Calculated properties

With LDA, we obtain for (La, Na) co-doped BaTiO3 perovskite (1 La and 1 Na on Ba sites per 8 f.u.) (most stable configuration found, fully relaxed cell, monoclinic Cm, pseudocubic a ≤ b ≤ c, monodomain, constant strain, T = 0 K) (remark: the same calculation in r2SCAN+rVV10 missed its lab check; functionals disagree over twofold along one direction; the cell is polar, so this may be a frozen ferroelectric's response) a mean static dielectric constant ε_0 of 189, a zero-frequency relative permittivity along a of 306, a b-axis static k value of 130 and a zero-frequency relative permittivity for E ∥ c of 130.

With r2SCAN+rVV10 with PBEsol's Born charges and ε∞, we obtain for perovskite CaTiO3 with 1 K for Ca and 1 Nb for Ti in 8 formula units (one quasi-random cell, stress-free, space group P1, pseudocubic axes a ≤ b ≤ c, single domain at 0 K and fixed strain) (remark: this method missed its lab check; the perovskite cell's tilts and polarity may come from its cation order; the cell is polar, so this may be a frozen ferroelectric's response; r2SCAN+rVV10 overestimates undoped CaTiO3's permittivity) a mean static dielectric constant ε_0 of 177, a zero-frequency relative permittivity along a of 210, a b-axis static k value of 225 and a zero-frequency relative permittivity for E ∥ c of 96.6.